First-principles data

nitrogen dangling bond with two Al neighbours and one Ga neighbour plus an added F atom, near the interface of Si3N4 grown on the polar faces of Al0.25Ga0.75N, depth 1.0 Å in the Al0.25Ga0.75N, N-polar (000-1) face against Si3N4, interface 2 by TASK (remark: one site in one model; a lower structure may be missing; the passivant doesn't stay bonded at the defect; the defect moves or rebonds away from this site; a nearby site is lower; a lower state of another sort isn't counted; its depth differs with its charge; the same calculation in HSE06 missed its lab check) => (0/-1) charge transition level above the VBM of Al0.25Ga0.75N 0.52 eV